Simulation summary

monoclinic In₄SSeTe₂ (Cm, No. 8), nanosheet, 1L | PBEsol+D3 | calculated minimum vertical band gap 1.017 eV